Q: What does rev-vdW-DF2 give for the reaction Si₂H₆* + Br* → SiH₃SiH₂* + HBr* on Si-terminated NbSi₂(101̄2) (remark: this method missed its lab check)?
A: The reaction barrier referenced to the separately adsorbed reactants is 1.53 eV.

Q: What does r2SCAN give for t-phase Hf₀.₅Zr₀.₅O₂ (space group P42/nmc) with 3.12 cation% Y and 3.12 cation% Ta (fully relaxed, single Hf₁₅Zr₁₅YTaO₆₄ SQS) (remark: not checked against measurements)?
A: The direction-averaged optical permittivity is 4.90.